monoclinic Al2Ca3In4 (space group No. 12)
functional: PBEsol
mean distance between the Ca site and its first-shell neighbors: 3.353 Å

Ca6As3P (space group Cm)
functional: PBEsol
mean distance between the Ca site and its first-shell neighbors: 3.274 Å

monoclinic AsCa4N2PZn2 (space group No. 6)
functional: HSE06
mean distance between the Ca site and its first-shell neighbors: 2.478 Å